Calculated properties

Si–H oxidation in SiH2(SiH3)–H (Si cluster model) by H2SO5(aq), concerted oxidation pathway, 3 extra explicit waters, 1 mol L⁻¹ pre-associated etchant; ωB97M-V/SMD//B3LYP-D4 (remark: this method missed its lab check; probably too high, as this functional overestimates saddles with a long O-O bond); electronic energy of the transition state relative to the separated reactants (Si-O forms, H-O forms, Si-H breaks, O-O breaks and H transfer): 110.3 kJ/mol